{"formula": "Fe", "sg": "Im-3m", "case": "(100) cleavage through a layer of substitutional Si on Fe sites, 3.22 Si per nm² or 1 per 4 primitive cells of the plane, neutral cell, cut between atomic planes 1.39 Å apart, with Si on the relaxed surface after cleaving", "xc": "GGA-PBEsol", "Bader charge of Si [e]": -0.10, "shortest Si-Fe distance [Å]": 2.367, "height of Si above the outermost host atom [Å]": -0.06, "magnetic moment of Si [μB]": 0.08}
{"formula": "InGaZnO4", "sg": "P2/m", "case": "Hf atom occupying an In lattice site paired with a Li atom occupying a Zn lattice site (HfIn–LiZn), Ga and Zn ordered in rows, charge +1, spin 1/2, on the In site with 6 O at a mean 2.19 Å, about C1 symmetry, nucleus: O with 2 Ga at 1.97 Å and 1 Li at 2.14 Å, with the most spin", "xc": "HSE06 hybrid DFT", "principal ¹⁷O hyperfine value (smallest in size) [MHz]": 70.2, "principal ¹⁷O hyperfine value (middle in size) [MHz]": 72.1, "principal ¹⁷O hyperfine value (largest in size) [MHz]": -300, "core-polarization part of the isotropic ¹⁷O hyperfine coupling [MHz]": 106}
{"formula": "the reaction Hf(MeCp)2(NH2)* → Hf(MeCp)2* + NH2* on Hf/N-terminated HfN(100)", "xc": "optB88-vdW//rev-vdW-DF2", "remark": "this method puts whole depositions too far uphill", "reaction energy (each species adsorbed separately) [eV]": 0.45}
{"formula": "α-cristobalite SiO2(101) with a single-silanol surface concentration of 4.9 × 10¹⁴ cm⁻²", "case": "reaction O-H* + WCl6 → O-WCl5* + HCl (first ligand exchange), 1.63 nm² cell", "xc": "transition-state theory on r2SCAN+rVV10", "remark": "this method missed its lab check on barriers; a lower path may exist", "log10 of the rate of crossing the barrier in s⁻¹ (from the gas at 1 Torr, per free site, 100 °C)": -4.9, "log10 of the rate of crossing the barrier in s⁻¹ (from the gas at 1 Torr, per free site, 200 °C)": -3.8, "log10 of the rate of crossing the barrier in s⁻¹ (from the gas at 1 Torr, per free site, 300 °C)": -3.1, "log10 of the rate of crossing the barrier in s⁻¹ (from the gas at 1 Torr, per free site, 400 °C)": -2.5, "log10 of the rate constant of crossing the barrier in s⁻¹ (from the adsorbed state, 100 °C)": 0.4, "log10 of the rate constant of crossing the barrier in s⁻¹ (from the adsorbed state, 200 °C)": 2.8}